Calculated properties

Q: What does DFT (r2SCAN) give for Ti6InAl5 (space group Immm)?
A: The plasma frequency is 3.54 eV, the rms Fermi velocity is 3.34 ×10⁵ m/s, the resistivity times mean free path is 13.9 ×10⁻¹⁶ Ω m², the lowest plasma frequency is 2.64 eV, the highest plasma frequency is 4.04 eV and the resistivity times mean free path along best axis is 10.9 ×10⁻¹⁶ Ω m².

Q: What does DFT (r2SCAN) give for Sc2Mg2CuAuZn2 (space group P-4m2)?
A: The plasma frequency is 5.11 eV, the rms Fermi velocity is 5.93 ×10⁵ m/s, the resistivity times mean free path is 12.0 ×10⁻¹⁶ Ω m², the lowest plasma frequency is 4.98 eV, the highest plasma frequency is 5.18 eV and the resistivity times mean free path along best axis is 11.7 ×10⁻¹⁶ Ω m².

Q: What does DFT (r2SCAN) give for Ba$_{2}$Pt$_{4}$CuAs$_{3}$ (space group P$\bar{4}$m2, #115)?
A: The plasma frequency is 3.95 eV, the rms Fermi velocity is 5.17 ×10⁵ m/s, the resistivity times mean free path is 16.9 ×10⁻¹⁶ Ω m², the lowest plasma frequency is 3.10 eV, the highest plasma frequency is 4.31 eV and the resistivity times mean free path along best axis is 14.0 ×10⁻¹⁶ Ω m².

Q: What does DFT (r2SCAN) give for Ca$_{2}$NiZn$_{3}$Ga$_{4}$ (space group P$\bar{4}$m2, #115)?
A: The plasma frequency is 5.78 eV, the rms Fermi velocity is 7.45 ×10⁵ m/s, the resistivity times mean free path is 11.3 ×10⁻¹⁶ Ω m², the lowest plasma frequency is 4.50 eV, the highest plasma frequency is 6.33 eV and the resistivity times mean free path along best axis is 9.38 ×10⁻¹⁶ Ω m².

Q: What does DFT (r2SCAN) give for La2AgGa2 (space group C2/m)?
A: The plasma frequency is 2.24 eV, the rms Fermi velocity is 2.67 ×10⁵ m/s, the resistivity times mean free path is 29.2 ×10⁻¹⁶ Ω m², the lowest plasma frequency is 1.84 eV, the highest plasma frequency is 2.42 eV and the resistivity times mean free path along best axis is 23.9 ×10⁻¹⁶ Ω m².

Task: estimate the r²SCAN+rVV10 result for Ba$_{2}$UMg$_{2}$As$_{4}$ (space group C2/m, #12).
Answer: plasma frequency 1.07 eV, rms Fermi velocity 2.41 ×10⁵ m/s, resistivity times mean free path 111 ×10⁻¹⁶ Ω m², lowest plasma frequency 0.12 eV, highest plasma frequency 1.85 eV and resistivity times mean free path along best axis 37.5 ×10⁻¹⁶ Ω m²

Task: estimate the DFT (r2SCAN) result for MnPt$_{6}$Au (space group P4/mmm, #123).
Answer: plasma frequency 4.47 eV, rms Fermi velocity 3.76 ×10⁵ m/s, resistivity times mean free path 10.4 ×10⁻¹⁶ Ω m², lowest plasma frequency 4.11 eV, highest plasma frequency 4.64 eV and resistivity times mean free path along best axis 9.81 ×10⁻¹⁶ Ω m²

Q: What does DFT (r2SCAN) give for NiSnP (space group P2$_{1}$/c, #14)?
A: The plasma frequency is 2.08 eV, the rms Fermi velocity is 4.31 ×10⁵ m/s, the resistivity times mean free path is 53.5 ×10⁻¹⁶ Ω m², the lowest plasma frequency is 1.63 eV, the highest plasma frequency is 2.67 eV and the resistivity times mean free path along best axis is 34.6 ×10⁻¹⁶ Ω m².

Task: estimate the DFT (r2SCAN) result for Y$_{3}$Ir$_{2}$ (space group P$\bar{3}$m1, #164).
Answer: plasma frequency 4.12 eV, rms Fermi velocity 5.25 ×10⁵ m/s, resistivity times mean free path 16.2 ×10⁻¹⁶ Ω m², lowest plasma frequency 3.63 eV, highest plasma frequency 4.96 eV and resistivity times mean free path along best axis 11.3 ×10⁻¹⁶ Ω m²

Q: What does DFT (r2SCAN) give for Ca$_{2}$MnIr$_{4}$Ga$_{3}$ (space group P$\bar{4}$m2, #115)?
A: The plasma frequency is 2.40 eV, the rms Fermi velocity is 3.55 ×10⁵ m/s, the resistivity times mean free path is 34.0 ×10⁻¹⁶ Ω m², the lowest plasma frequency is 1.62 eV, the highest plasma frequency is 2.70 eV and the resistivity times mean free path along best axis is 27.4 ×10⁻¹⁶ Ω m².

Task: estimate the DFT (r2SCAN) result for LaRh$_{4}$B (space group P6/mmm, #191).
Answer: plasma frequency 3.87 eV, rms Fermi velocity 3.03 ×10⁵ m/s, resistivity times mean free path 10.8 ×10⁻¹⁶ Ω m², lowest plasma frequency 3.23 eV, highest plasma frequency 4.91 eV and resistivity times mean free path along best axis 7.17 ×10⁻¹⁶ Ω m²

Q: What does DFT (r2SCAN) give for Er5Si4 (space group P21/c)?
A: The plasma frequency is 1.61 eV, the rms Fermi velocity is 2.37 ×10⁵ m/s, the resistivity times mean free path is 48.8 ×10⁻¹⁶ Ω m², the lowest plasma frequency is 0.83 eV, the highest plasma frequency is 1.89 eV and the resistivity times mean free path along best axis is 35.0 ×10⁻¹⁶ Ω m².

Q: What does DFT (r2SCAN) give for CaLa$_{2}$PdPt$_{2}$Sn$_{3}$ (space group Amm2, #38)?
A: The plasma frequency is 2.88 eV, the rms Fermi velocity is 4.59 ×10⁵ m/s, the resistivity times mean free path is 30.2 ×10⁻¹⁶ Ω m², the lowest plasma frequency is 2.53 eV, the highest plasma frequency is 3.36 eV and the resistivity times mean free path along best axis is 21.0 ×10⁻¹⁶ Ω m².

Q: What does DFT (r2SCAN) give for V$_{6}$Ni$_{7}$ (space group R$\bar{3}$m, #166)?
A: The plasma frequency is 2.63 eV, the rms Fermi velocity is 1.77 ×10⁵ m/s, the resistivity times mean free path is 13.9 ×10⁻¹⁶ Ω m², the lowest plasma frequency is 2.43 eV, the highest plasma frequency is 2.73 eV and the resistivity times mean free path along best axis is 13.2 ×10⁻¹⁶ Ω m².

Task: estimate the DFT (r2SCAN) result for ZrWAl (space group R$\bar{3}$m, #166).
Answer: plasma frequency 2.13 eV, rms Fermi velocity 2.62 ×10⁵ m/s, resistivity times mean free path 31.2 ×10⁻¹⁶ Ω m², lowest plasma frequency 2.02 eV, highest plasma frequency 2.18 eV and resistivity times mean free path along best axis 29.5 ×10⁻¹⁶ Ω m²

Q: What does DFT (r2SCAN) give for ScRh3 (space group I4/mmm)?
A: The plasma frequency is 4.16 eV, the rms Fermi velocity is 3.71 ×10⁵ m/s, the resistivity times mean free path is 11.6 ×10⁻¹⁶ Ω m², the lowest plasma frequency is 2.84 eV, the highest plasma frequency is 4.69 eV and the resistivity times mean free path along best axis is 9.43 ×10⁻¹⁶ Ω m².